compound & theory & remark & base-10 logarithm of the per-site forward rate constant in s⁻¹ at 200 °C and unit coverages & base-10 logarithm of the per-site forward rate constant in s⁻¹ at 300 °C and unit coverages & base-10 logarithm of the per-site forward rate constant in s⁻¹ at 400 °C and unit coverages & log10 of the backward rate constant in site⁻¹ s⁻¹ at 300 °C and unit coverages \\
\hline
the reaction cyclo[C(CCH3)CHCH(O)CHCH]* + O* → cyclo[C(CCH2)CHCH(O)CHCH]* + OH* on Ru(10-11) & harmonic transition-state theory on rev-vdW-DF2 & this method missed its lab check on barriers & -0.7 & 1.6 & 3.2 & 3.9 \\